Calculated properties

Within r2SCAN+rVV10, Li2GeI4 in R-3m, #166 is found to have a calculated direct gap Eg^dir of 2.38 eV and a calculated Eg^SOC of 2.09 eV.

Within r2SCAN+rVV10, CsPaAs2 in R-3m, #166 is found to have a density of 6.51 g/cm3, an energy relative to the most stable decomposition products of -51 meV atom⁻¹ and an E_coh per atom of 4.43 eV/atom.

A (110)-oriented surface of CaPdCu4 in F-43m, #216 was studied in r²SCAN, where its workfunction equals 3.55 eV.

A neutral selenium monovacancy (V_{Se}) in Ca4Cd2As2Se3 in P-3m1, #164 was studied in r2SCAN+rVV10, where its vacancy-induced change in total magnetic moment equals 0.00 Bohr magnetons.

4H-NbSe2 was studied in r2SCAN+rVV10 (remark: the magnetic order is undecided), where its net magnetic moment μ equals 0.29 μB/atom.

Within r2SCANh, HfAl4C4 in P-3m1, #164 is found to have a calculated direct gap Eg^dir of 1.39 eV, a calculated Eg^SOC of 0.52 eV, a density of 5.30 g/cm3 and an energy relative to the most stable decomposition products of 15 meV atom⁻¹.

MgAl10O16 in R3m, #160 was studied in HSE, where its calculated band gap Eg equals 6.57 eV.

V12C7 in R3m (no spin) was studied in r²SCAN, where its formation energy per atom equals -0.55 eV/atom.

Within r2SCAN+rVV10, a (321)-oriented surface of La3Pd3Bi4 in I-43d, #220 is found to have an E_surf of 1.05 J/m2.

Within r²SCAN, TiCl2F2 in I4_1/a, #88 is found to have a G-modulus of 6 GPa and a Young's modulus of elasticity of 15 GPa.

Within r2SCAN+rVV10, zircon-type LuVO4 in I41/amd is found to have a net magnetic moment μ of 0.00 μB/atom.

Li3Ta3O8 in R-3m was studied in HSE, where its calculated band gap Eg equals 0.00 eV.

Within HSE, Cs2CuSbO4 in P2_1/m, #11 is found to have a calculated direct gap Eg^dir of 3.02 eV and a calculated Eg^SOC of 3.01 eV.

β-BeO was studied in r²SCAN, where its formation energy per atom equals -2.96 eV/atom. Experimentally, BeO (bromellite, P63mc) has a formation enthalpy of -598.7 kJ/mol (298 K).

Within r²SCAN, LiIr2O4 in P2/m, #10 is found to have a bulk modulus of 89 GPa.

Within r²SCAN, NaAg16Hg6TcSi8O32 in C2, #5 is found to have a calculated band gap Eg of 0.46 eV.

CsZr8W60Bi8 in P4/mmm, #123 was studied in a learned potential, on slabs that it relaxed and DFT didn't, where its area-weighted surface energy of the Wulff shape (MLIP-relaxed slabs, no DFT relaxation) equals 0.51 J/m2, its area fraction of the dominant facet family in the Wulff shape (MLIP-relaxed slabs, no DFT relaxation) equals 89 %, its flatness of the equilibrium crystal shape from slabs relaxed with a machine-learning potential rather than DFT equals 16.24, its elongation of the Wulff polyhedron based on surface slabs relaxed by a machine-learned force field instead of DFT equals 1 and its Wulff shape sphericity (MLIP-relaxed slabs, no DFT relaxation) equals 0.34.

The (110) surface of Nb8O in Fmmm was studied in r²SCAN, where its E_surf equals 2.33 J/m2.

Within r²SCAN, Cd2Cr3IrS8 in P4_332, #212 is found to have a V/N of 19.3 Å³ per atom.

A neutral arsenic monovacancy (V_{As}) in AsTe3 in R-3m, #166 was studied in r2SCAN+rVV10, where its vacancy-induced change in total magnetic moment equals 0.00 Bohr magnetons.

Hf17Ge18 in P2_1, #4 was studied in r²SCAN, where its V/N equals 18.6 Å³ per atom.

Within HSE, InPO4 in Pnma, #62 is found to have a calculated direct gap Eg^dir of 5.05 eV, a density of 4.64 g/cm3 and an energy relative to the most stable decomposition products of -47 meV atom⁻¹. In experiments on InPO4 (Cmcm), the density is 4.9 g/cm³.

Within r²SCAN, Co8NiCu6 in P3m1, #156 (remark: the magnetic order is undecided) is found to have a maximum magnetic moment on an individual atom of 1.98 Bohr magnetons, a magnetization of 1.08 T, a magnitude of the spin polarization at the Fermi level of 55 % and a lowest energy among non-FM spin configurations, referenced to FM of 0.0 meV per magnetic atom.

Within r²SCAN, FeAlN2 in I-42d is found to have a formation energy per atom of -0.83 eV/atom.

Within r2SCAN+D4, Nb2PtTe6 in C2/m is found to have a calculated band gap Eg of 0.00 eV.

A (10-1)-oriented surface of CsCdZn3Ga3Al2Te3Se9 in P1, #1 was studied in r2SCAN+rVV10, where its E_surf equals 0.55 J/m2.

A (100)-oriented surface of SrRhGe3 in I4mm, #107 was studied in r²SCAN, where its E_surf equals 0.89 J/m2.

A (11-21)-oriented surface of DyRhIn in P-62m, #189 was studied in r²SCAN, where its r2SCAN molecular adsorption energy of CH4 equals -0.18 eV.

Within r2SCAN+U, Sr6Mn2Fe2O13 in Cmmm, #65 is found to have a maximum magnetic moment on an individual atom of 3.70 Bohr magnetons, a magnetization of 0.00 T and a lowest energy among non-FM spin configurations, referenced to FM of -8 meV per magnetic atom.

Within r2SCAN+rVV10, BaYCuTe3 in Cmcm is found to have a net magnetic moment μ of 0.00 μB/atom.

Within r2SCAN+rVV10, ThBi2 in Pnma, #62 is found to have an average formation energy E_f for a vacancy set of 1.43 eV.

Within HSE, CuScSi2O6 in C2/c, #15 is found to have a V/N of 11.4 Å³ per atom.